Within HSE06 ΔSCF on r²SCAN+rVV10 geometries, a surface Hf atom (bonded to 3 O and 5 F, and to N of the adsorbate; 1.6 Å below the adsorbate-free surface's top heavy atom) beside intact adsorbed Zr(NMe2)4 on fluorinated m-HfO₂(-111) slab with 18.3 F atoms per nm² of surface (adsorption density 0.76 nm⁻²) (remark: its lab check passed, but had no case like this; the surface is metastable, as it has a lower form; its calibration, in a metal, may not carry over; a bond of the surface opens; less sure, as electrons probably drifted into a level that the hole pulls down; less sure for a transition metal in a compound) is found to have a Hf 4f7/2 core-level binding energy (CLBE, from the surface's pre-adsorption vacuum level, aligned to one measured peak) of 25.14 eV.